First-principles data

MeCp-precovered Ru(0001) (1.9 ligands/nm²) with adsorbed NH2, 1.59 nm² cell by RPBE//rev-vdW-DF2 (remark: the same calculation in rev-vdW-DF2 missed its lab check on clean surfaces) -> ΔEf [NH3(g)/H2(g) reference] 0.04 eV